Simulation summary

We ran DFT-r2SCAN on N on O's site next to interstitial H in monoclinic HfO2 (space group P21/c) (on the O site with 4 Hf neighbours at a mean 2.20 Å, net spin 1 μB at charge -1 and 0 μB at charge -2, in a metastable form at charge -1) (remark: one charge is never the lowest (negative U); the pair isn't bound at some charges) and found that its mass-weighted lattice relaxation ΔQ between the -1 and -2 charge states is 3.62 amu^½ Å and its largest single-atom relaxation between charge states -1 and -2 is 0.51 angstrom.